r2SCAN+rVV10 gives the HfSe2/In2S3 heterobilayer with polar α-In2Se3-type In2S3 (1×1 on 1×1 cells, the polar layer strained to fit) (remark: not checked against measurements) a biaxial strain of the α-In2Se3-type In2S3 layer of -3.08 % and a biaxial strain of the HfSe2 layer of 0.00 %.